{"formula": "(101)-oriented alpha-cristobalite SiO2 with 4.9 Q3 Si-OH surface sites per nm²", "case": "gain peak (mostly the rock of CH3 bonded to C) in the infrared difference spectrum (after less before, reacting groups only, field normal to the surface, 20 cm-1 line width) of the step O-H* + SiMe3(OEt) → O-SiMe2(OEt)* + CH4, 1.6 nm² cell", "xc": "r²SCAN+rVV10", "remark": "not checked against measurements; the product may have lower forms", "IR intensity gained per cell (single-line equivalent at equal height) [km/mol]": 3.2}